With HSE06, we obtain for Li$_{Ag}$ (site 2 of 4) in Ag$_5$Al$_3$ (space group I4mm, No. 107) (20% Li-doped) a N(E) within ~0.4 eV of E$_F$ of 0.207 states/eV per atom.
With PBEsol, we obtain for neutral Pt$_{i}$ in skutterudite LaPt$_4$Ge$_{12}$ (34-atom supercell) a N(E) within ~0.4 eV of E$_F$ of 0.360 states/eV per atom.
With HISS, we obtain for Ca$_{Sr}$ (site 1 of 2) in Sr$_8$Sb$_5$Te (space group I-4, No. 82) (site fraction 1/16) a N(E) within ~0.4 eV of E$_F$ of 0.488 states/eV per atom.
Calculations on a neutral Ag vacancy in ScPdAg (space group Cmcm) (36-atom cell) with MS-B86bl yield a N(E) within ~0.4 eV of E$_F$ of 0.471 states/eV per atom.
Calculations on neutral La$_{Al}$ in LaZnAl$_2$Si (space group I4mm, No. 107) (25-atom supercell) with PBEsol yield a N(E) within ~0.4 eV of E$_F$ of 0.477 states/eV per atom.
With r2SCAN, we obtain for Au substituting for Cu (site 3 of 4) in Cu8GaAl2 (space group P-1) (1 in 24) a N(E) within ~0.4 eV of E$_F$ of 0.252 states/eV per atom.
Calculations on Mo$_{W}$ (site 2 of 2) in WIrRh$_2$ (space group Amm2, No. 38) (site fraction 1/8) with vdW-DF-cx yield a N(E) within ~0.4 eV of E$_F$ of 0.691 states/eV per atom.
With r2SCAN, we obtain for Ge$_{Al}$ in WZnAl$_2$ (space group I4/mmm, No. 139) (site fraction 1/18) a N(E) within ~0.4 eV of E$_F$ of 0.119 states/eV per atom.
Calculations on Ti4O5 (space group I4/m) with WC yield a N(E) within ~0.4 eV of E$_F$ of 0.487 states/eV per atom.
Calculations on In$_5$GeSe$_2$S$_2$ (space group C2/m, No. 12) with BEEF-vdW yield a N(E) within ~0.4 eV of E$_F$ of 0.265 states/eV per atom.
Calculations on Cu$_{Ir}$ in IrO$_2$ (space group P4$_2$/mnm, No. 136) (site fraction 1/16) with r2SCAN yield a N(E) within ~0.4 eV of E$_F$ of 0.481 states/eV per atom, a spin polarization P close to the Fermi level of -4.83 %, a total magnetic moment per cell of 2.834 μB and a highest spin magnetic moment among all atomic sites of 0.817 μB.
With HSE06, we obtain for La$_8$Al$_2$Sb$_2$SeS$_3$ (space group C2/m, No. 12) a N(E) within ~0.4 eV of E$_F$ of 0.380 states/eV per atom and a ΔH$_{mix}$ relative to La$_4$AlSbSe$_2$ (P2/m) and La$_4$AlSbS$_2$ (P2/m) of 1.130 meV atom⁻¹.
Calculations on neutral Ca$_{Au}$ (5-fold site) in Ca$_2$Au$_3$InGa$_4$ (space group P-4m2, No. 115) (30-atom supercell) with vdW-DF yield a N(E) within ~0.4 eV of E$_F$ of 0.402 states/eV per atom.
Calculations on Li$_{Au}$ in Y$_5$Au$_2$Sb (space group I4/mcm, No. 140) (site fraction 1/8) with BEEF-vdW yield a N(E) within ~0.4 eV of E$_F$ of 0.997 states/eV per atom.
Calculations on neutral Ca$_{i}$ in CaMg$_8$Al$_4$ (space group C2/m, No. 12) (26-atom supercell) with AM05 yield a N(E) within ~0.4 eV of E$_F$ of 0.443 states/eV per atom.
With r2SCAN+D3(BJ)-ATM, we obtain for neutral V$_{C}$ (site 2 of 2) in Ti$_5$NbC$_2$N$_4$ (space group P3m1, No. 156) (48-atom supercell) (remark: doubtful: the cells may differ in a second way, such as a distortion that only some of them made, so their differences needn't come from the stated change) a N(E) within ~0.4 eV of E$_F$ of 0.349 states/eV per atom.